harmonic transition-state theory on RPBE//rev-vdW-DF2 predicts that the elementary step H₂O* → OH* + H* on the Ru(101̄5) surface precovered by 1.2 chd nm⁻² (1.69 nm² cell, chd: 1,3-cyclohexadiene) (remark: any barrier to entering the layer is left out) has a log10 of the reaction probability per collision from the gas (300 °C, if the layer doesn't block it) of -6.3. r2SCAN+rVV10 on rescaled r2SCAN geometries predicts that the bound N–vacancy pair, with the vacancy on the C site, in Al1 C1 Ti2 (P6₃/mmc) (N coordination: 6 Ti, incl. E_f(V_C) vs. elemental C, N source: N₂ gas) (remark: not checked against measurements) has a solution energy (without zero-point energy) of -2.24 eV and a solution energy (with zero-point energy from r2SCAN) of -2.22 eV. r2SCAN ΔSCF on r2SCAN+rVV10 geometries gives a B atom (in BCl2; bonded to 2 Cl, and to O of the surface) of reacted BCl3 (split into BCl2 (on O) and Cl (on In)) on bare bixbyite In2O3(111) (coverage 0.56 per nm²) (remark: not checked against measurements; other products may be lower) a core-level B 1s binding-energy shift (relative to B bonded to 3 Cl in gaseous BCl3) of -2.10 eV, an initial-state part of the B 1s shift (relative to B bonded to 3 Cl in gaseous BCl3) of -0.99 eV and a final-state (screening) part of the B 1s shift (relative to B bonded to 3 Cl in gaseous BCl3) of -1.11 eV. RPBE//r2SCAN+rVV10 gives the reaction Cu* + Cl* + C2H6(g) → Cu(C2H5)* + HCl(g) at a top Cu atom (originally bonded to 3 Cl) on (110) surface of CuCl (simulation cell with a 1.60 nm² cross-section parallel to the surface) (remark: not checked against measurements; the whole slab distorted, so it may not be the real surface) a reaction energy of the ligand's uptake of 1.82 eV. r2SCAN on HSE06 geometries predicts that Sc on Hf's site next to interstitial H in HfZrO4 (Pc) (polar orthorhombic phase, Hf and Zr in alternate (001) planes, charge +1, spin 1/2, about C1 symmetry, nucleus: Zr with 7 O at 2.02 to 2.28 Å, 2.28 Å from the atom with the most spin) (remark: the isotropic part is numerically unsure by about 3 MHz; the isotropic part lacks core polarization; in a test radical the isotropic part was over 25% off the all-electron value) has an isotropic ⁹¹Zr hyperfine coupling a of 6.78 MHz. r2SCAN+rVV10//rev-vdW-DF2 gives SiH2Cl2 adsorbed on Si-terminated tetragonal WSi2(112) precovered with 18.5 W per nm² (1.24 nm² cell) (remark: the same calculation in rev-vdW-DF2 missed its lab check on clean surfaces; the surface itself rearranges; an adsorbed state may be short-lived; it may split as it lands; the layer is metastable; it binds differently on the clean surface) a change in adsorption energy from the clean surface (positive if weaker) of -3.88 eV. HSE06-D3(BJ)//r2SCAN+rVV10 gives the etch step Br2(g) → Br (held as an anion, near the surface but with no covalent bond to it) + Br (on a further Si and its neighbour Si), with the surface's Si-Si parted (the first reaction of Br2 near the Si-Si dimer bond of (*Si)2(*SiH)SiBr) on Si(100)-(2×1):H with one H per dimer atom (computational cell spanning 1.18 nm² in the surface plane) (remark: not checked against measurements) an adsorption energy before reaction (negative if bound) of -0.44 eV and a reaction energy (from the separated reactants to the product) of -0.09 eV. HSE06-D3(BJ)//r2SCAN+rVV10 gives the reaction Zr* + 4 F* + 4 Htfac(g) → Zr vacancy + Zr(tfac)4(g) + 4 HF(g) (tfac = trifluoroacetylacetonate) at a top Zr atom (originally bonded to 6 F) on beta-ZrF₄ (100) (simulation cell with a 1.54 nm² cross-section parallel to the surface) (remark: r2SCAN+rVV10 missed its lab check on which materials etch) an overall reaction energy per atom removed of 2.97 eV. optB86b-vdW on r2SCAN geometries gives Cdᵢ diffusion in WC (tungsten carbide) (P6̄m2) (remark: not checked against measurements) a migration barrier (within the (001) plane) of 1.52 eV, a upper bound on the migration barrier (in all three dimensions) of 4.23 eV, a solution energy at the highest saddle (against bulk Cd) of 15.72 eV, an energy of the true interstitial above the lowest form, where it takes a host atom's site of 0.63 eV and a migration barrier as a true interstitial, never resting on a host atom's site of 3.89 eV. rev-vdW-DF2//r2SCAN+rVV10 predicts that NH2 adsorbed on GaN(10-10), with one NH2 on each top Ga and one H on each top N (molecular adsorption, coverage 1.01 nm⁻²) (remark: not checked against measurements) has an adsorption energy (negative if bound) of -0.48 eV. HSE06 predicts that a Si dopant on a Zr site adjacent to an Y dopant on a Zr site in monoclinic zirconia (charge 0, spin 1/2, about C1 symmetry, nucleus: Y with 7 O at 2.14 to 2.39 Å, part of the defect, 4.01 Å from the atom with the most spin) (remark: a lower, rearranged state exists; the isotropic part lacks core polarization) has a principal ⁸⁹Y hyperfine value (smallest in size) of 0.11 MHz, a principal ⁸⁹Y hyperfine value (middle in size) of 0.18 MHz and a principal ⁸⁹Y hyperfine value (largest in size) of 0.24 MHz. rev-vdW-DF2 predicts that Al(N(CH3)2)3 adsorbed on Al-terminated RuAl(100) precovered with 11.2 F per nm² (1.61 nm² of surface per periodic cell) (remark: this method missed its lab check on clean surfaces; the layer rearranges into a higher form than its reference, and a lower one may exist; the search may have missed a lower arrangement of the layer) has an adsorption energy (negative if bound) of -3.35 eV. r2SCAN+rVV10 predicts that the etch step (*Ge)(*Si)Ge(OH)2 + H2O(g) → (*Si)Ge(OH)3 + *GeH (H2O breaking the Ge-Ge back bond; once the site has reacted with 1 H2O) on H-terminated Si₀.₅Ge₀.₅(100)-(2×1) with one H per dimer atom (at the Ge whose 2.44 Å bond ruptures, initially bound to O at 1.79 and 1.80 Å, Si at 2.40 Å and Ge at 2.44 Å, lateral cell area 1.22 nm²) (remark: one random arrangement of the alloy) has a change in the cell's outward dipole (at the transition state, from the surface before the step) of -0.11 e Å, a Hirshfeld charge of the reacting O atom (at the transition state) of -0.18 e, a Hirshfeld charge of the reacting H atom (at the transition state) of 0.03 e and a change in the cell's outward dipole (with the products adsorbed, from the surface before the step) of -0.10 e Å. HSE06 on r2SCAN geometries predicts that an O atom (bonded to 1 Ga and 2 Zn at 1.81 to 2.01 Å) in amorphous In-Ga-Zn oxide (In:Ga:Zn = 5:1:3) (defect-free, quenched sample 6) (remark: such values missed their lab check; a learned potential made the glass) has a quadrupole coupling C_Q of ¹⁷O of 3.28 MHz. PBEsol at r2SCAN's lattice gives an As dopant on a Si site adjacent to the C self-interstitial in 4H-silicon carbide (P6₃mc) (polytype 4H, total charge Q = 0, local symmetry Cs) a bond length C-C (at the defect) of 1.401 Å. PBEsol ΔSCF on r2SCAN geometries gives Ca on Hf's site next to W on Hf's site in monoclinic HfO2 (P21/c) (charge 0, atom: O with 1 W at 1.83 Å, 1 Hf at 2.19 Å and 1 Ca at 2.42 Å, 1.8 Å from the defect) (remark: such values missed their lab check) a core-level O 1s binding-energy shift (relative to the same site in the perfect crystal) of 0.62 eV and a core-level O 1s binding-energy shift (relative to the mean over O's sites in the perfect crystal) of 0.38 eV. r2SCAN predicts that a Ru dopant on a Zn site in Mg1 Se4 Zn3 (P4̄3m) (alloy with ordered site occupancies) has a Bader charge of the Ru atom (defect charge +2) of 0.60 e, a Bader charge of the Ru atom (defect charge +1) of 0.57 e, a Bader charge of the Ru atom (defect charge 0) of 0.65 e and a Bader charge of the Ru atom (defect charge -1) of 0.35 e. ωB97M-V//ωB97X-D3(BJ) predicts that the vapor-phase ligand metathesis of Pt(CH₂CHCH₂)₂ with Si₂H₆ giving PtH(CH₂CHCH₂) and CH₂CHCH₂SiH₂SiH₃ (remark: not checked against measurements; a lower saddle may exist) has a transition-state enthalpy at 298 K (relative to the separated reactants, singlet path, step 2 of 2) of 53.2 kJ/mol. RPBE on r2SCAN geometries predicts that an interstitial Os atom in N3 Ta4 (I4/mmm) (NaCl-derived structure with ordered structural vacancies) (remark: not checked against measurements) has a solution energy (against bulk Os) of 6.72 eV. r2SCAN+rVV10 on rev-vdW-DF2 geometries predicts that an ordered monolayer of the carboxylic acid C5H10O2 (R-COOH → RCOO* + H*, R = butyl, H* on a surface anion) on clean (101̄0) facet of AlN (coverage 3.24 molecules nm⁻², 1 per surface cell) (remark: not checked against measurements) has a reaction energy per molecule (from the uncoated surface and the gas, negative if favourable) of -5.11 eV. r2SCAN+rVV10 predicts that a shorted capacitor of wurtzite Al0.67Sc0.33N (0001) between Mo(110) electrodes (8 cation planes thick, ordered alloy with zigzag chains of the rarer cation, bcc Mo strained to fit the film, abrupt single-domain model, with Pt in place of the metal of the electrode's first plane at its top interface, polarized away from the top interface, at the interface that the polarization points toward) (remark: not checked against measurements; an electrode reconstructed) has an areal density of contacts from the film's Al to the electrode's Mo of 18.1 per nm², a shortest length of contacts from the film's Al to the electrode's Mo of 2.77 Å, a mean length of contacts from the film's Al to the electrode's Mo of 2.98 Å, an areal density of contacts from the film's Sc to the electrode's Mo of 15.7 per nm², a shortest length of contacts from the film's Sc to the electrode's Mo of 2.78 Å and a mean length of contacts from the film's Sc to the electrode's Mo of 3.44 Å. HSE06 gives Se at a substitutional site in cubic diamond (carbon) (charge -1, spin 1/2, about Cs symmetry, nucleus: Se with 4 C at 1.84 to 1.87 Å, part of the defect and with the most spin) (remark: this charge is never the stable one; probably depends on the cell's size; the isotropic part lacks core polarization; in a test radical the isotropic part was over 25% off the all-electron value) an isotropic ⁷⁷Se hyperfine coupling a of 10.8 MHz and an axial ⁷⁷Se hyperfine coupling b (A∥ = a + 2b) of 131 MHz. r2SCAN ΔSCF gives a metal with a share of the trapped electrons at an O vacancy holding one H (charge -1; with two electrons trapped on metals) in low-density non-crystalline InGaZnO₄ (mass density 4.75 g/cm³) (remark: not checked against measurements; a learned potential made the glass; without the cell's charged background, about 0.2 eV higher per unit of positive charge; most sites may ionize in a larger cell; some sites aren't minima in HSE06; some sites include a lasting rearrangement of the glass; most sites are probably less stable than at charge +1) a core-level In 3d binding-energy shift (relative to its element's mean in the defect-free film, mean over the 3 sites where it's bonded to 5 O) of -0.44 eV. HISS gives a V_O carrying 2 extra H atoms near the amorphous SiO₂/orthorhombic Hf₀.₅Zr₀.₅O₂(100) interface (1.8 Å from interface 1, on the orthorhombic Hf₀.₅Zr₀.₅O₂ side) (remark: one site in one model; a metastable level in HSE06; a nearby site is lower; a lower state of another sort isn't counted; the same calculation in HSE06 missed its lab check) a transition level above valence band of orthorhombic Hf0.5Zr0.5O2 (+2/+1) of 5.32 eV. rev-vdW-DF2 gives CoCl2 adsorbed on Al/Co-terminated CoAl(110) precovered with 14.3 Al per nm² (0.91 nm² cell) (remark: an adsorbed state may be short-lived; it may split as it lands) a net Bader charge on the adsorbate of -3.16 e, a work function change on adsorption of 0.79 eV and a highest harmonic wavenumber of the adsorbate of 297 cm-1. r2SCAN+rVV10 on rescaled rev-vdW-DF2 geometries predicts that substitutional Pd at a lattice site 4.5 Å below the stepped Rh(211) surface (remark: the same calculation in rev-vdW-DF2 missed its lab check on pure metals; the slab may have a lower magnetic state) has a substitution energy (Pd taken from solid Pd, Rh returned to solid Rh) of 0.32 eV. HSE06 gives a Pb dopant on a Ga site in β-gallium oxide (C2/m) (charge 0, spin 1/2, on the Ga site with 6 O at a mean 2.00 Å, about Cs symmetry, nucleus: O with 2 Ga at 1.81 Å and 1 Pb at 2.19 Å, 2.19 Å from the atom with the most spin) (remark: this charge is never the stable one) a principal ¹⁷O hyperfine value (smallest in size) of -103 MHz, a principal ¹⁷O hyperfine value (middle in size) of -103 MHz, a principal ¹⁷O hyperfine value (largest in size) of -151 MHz and a core-polarization part of the isotropic ¹⁷O hyperfine coupling of 11.6 MHz. r2SCAN predicts that P at a substitutional site adjacent to P at a substitutional site in diamond-cubic germanium (at the measured lattice, charge 0, D3d symmetry, local vibrational mode: the highest of 2, shared by the defect's P and P, 2-fold degenerate) (remark: the cell may be too small; may depend on the cell's size and k-points) has a share of the mode's kinetic energy (on one of the defect's two P) of 0.41, a share of the mode's kinetic energy (on the other of the defect's two P) of 0.35, a share of the mode's kinetic energy (on a Ge 2.35 Å from the defect's P, the highest in share of 6 such) of 0.04, a share of the mode's kinetic energy (on a Ge 2.35 Å from the defect's P, the 2nd highest in share of 6 such) of 0.04, a share of the mode's kinetic energy (on a Ge 2.35 Å from the defect's P, the 3rd highest in share of 6 such) of 0.04 and a share of the mode's kinetic energy (on a Ge 2.35 Å from the defect's P, the 4th highest in share of 6 such) of 0.03. RPBE//rev-vdW-DF2 gives the surface step SiH₃CH₃* → CH₃* + SiH₃* on Si-terminated tetragonal MoSi₂(112) with a preadsorbed Mo coverage of 19.4 nm⁻² (1.24 nm² of surface per periodic cell) (remark: not checked against measurements; an adsorbed state may be short-lived; it may split as it lands; the surface itself rearranges; the layer rearranges into a lower form than its reference) a reaction energy (each species adsorbed separately) of -1.02 eV. r2SCAN+rVV10 predicts that the reaction La-O + NH3 → La-NH2 + H-O of one molecule with one La-O bond in a-La₂Hf₂O₇ (site: 2.57 Å La–O bond (typical), attacked La CN 6 (O), leaving O with 4 La neighbours at 97°, 98° and 146° to the bond, empty glass before the molecule comes) (remark: a learned potential made the glass) has a Bader charge of the attacked La of 2.16 e and a Bader charge of the leaving O of -1.38 e. r2SCAN+rVV10 predicts that the etch step (*N)3Si(NH2) + HF(g) + NH3(g) → (*N)2SiF(NH2) + *NH + NH3(g) (HF breaking the Si-N back bond, with NH3 as the proton's relay) on non-crystalline Si₃N₄ with surface concentrations [NH₂] = 4.3 nm⁻² and [NH] = 4.3 nm⁻² (reacting Si initially has N nearest neighbors at 1.72, 1.75, 1.77 and 1.77 Å and loses its bond to the one at 1.77 Å, 1.16 nm² cell) (remark: not checked against measurements; one patch of a glass that a learned potential made; one site of one small amorphous model; the surface is metastable, as it has a lower form) has a co-adsorption energy of both molecules before reaction (negative if bound) of -1.69 eV. r2SCAN gives a Zn atom (bonded to 4 O; 2.85 Å from the defect) at interstitial H (charge -1; as a hydroxyl; nearest metals Ga at 2.5 Å, Ga at 2.7 Å, In at 2.7 Å, In at 2.7 Å and Zn at 2.8 Å) in amorphous In-Ga-Zn oxide (In:Ga:Zn = 1:4:1) (remark: not checked against measurements; a learned potential made the glass; metals trap two of the electrons, and in HSE06 such forms are almost never as stable as charge +1; includes a lasting rearrangement of the glass; without the cell's charged background, about 0.2 eV higher per unit of positive charge; with the core hole its sign may differ) an initial-state Zn 1s binding-energy shift (relative to its element's mean in the defect-free film) of 0.21 eV and an initial-state Zn 1s binding-energy shift (relative to the same atom without the defect) of 0.09 eV.